{"compound": "Ba2ZnSn", "space_group": "Fm-3m", "system": "(110) surface, 5.8 Å film", "method": "MACE-MPA-0+D3(BJ) (machine-learned potential)", "E_surf [J/m2]": 0.50}